formula  space group  functional  magnitude of e²qQ/h at the Bi site [MHz]  position of the highest-frequency peak in the bismuth NQR spectrum [MHz]
BiCl₁₄Cs  P1, triclinic  r²SCAN+rVV10  269  42.7